Calculated properties

S on Te's site in BiSbTe3 (P2/m) (an ordered alloy, on the 2n site with 1 Sb + 2 Bi neighbours at a mean 3.04 Å) was studied in DD-RSH-CAM, where its minimum S–Sb interatomic distance in charge state 0 equals 2.60 Å and its off-center displacement of S (charge state 0) equals 0.49 Å.